First-principles data

compound; symmetry; case; method; result
Nb2CoAl3; Cmcm; -; r2SCAN; "density 6.08 g/cm3; E_hull (compound itself excluded from the hull) 7 meV atom⁻¹; cohesive energy 5.19 eV atom⁻¹; N(EF) 0.63 per eV per atom"
Sm3BCN4; Imm2; (010)-oriented surface; r2SCAN; surface formation energy 1.61 J m-2
Mg2Ti2Pt3; I4/mmm; -; PBEsol; magnetic moment 0.00 Bohr magnetons per atom
Mg12Zn3TcTe16; I-43m; -; HSE06, on the structure from r²SCAN+rVV10; high-frequency relative permittivity 5.56